{"formula": "palladium bismuth sulfide Pd3Bi2S2", "sg": "#199", "case": "neutral vacant Bi site, 28 atoms per supercell", "xc": "LDA", "density of states within about 0.4 eV of the Fermi energy [states/eV per atom]": 0.311}